DFT results

Rb2C6O4Br2·2H2O(101) (P21/c, #14) (Br termination above half a plane of H and O) was studied in r2SCAN+rVV10, where its calculated electronic band gap of the surface equals 1.30 eV.